First-principles data

NdBe13 (Fm-3c) by DFT-r2SCAN → Nd 5d electron count per atom (filled states) 2.1, occupied Nd 5d band center relative to the Fermi level -2.48 eV